First-principles data

melt-quenched amorphous InGaZnO4 (quench rate 270 K/ps), In atom (bonded to 5 O; 3.46 Å from the defect) at an O vacancy holding one H (charge +1; as H on metal; the missing O was bonded to 2 In and 2 Zn; nearest metals Zn at 1.7 Å, Zn at 2.0 Å, In at 2.1 Å, In at 3.0 Å and In at 3.5 Å) by HSE06 on r2SCAN geometries (remark: such values missed their lab check, which had only other elements; a learned potential made the glass) -> ¹¹⁵In quadrupolar coupling constant C_Q -236 MHz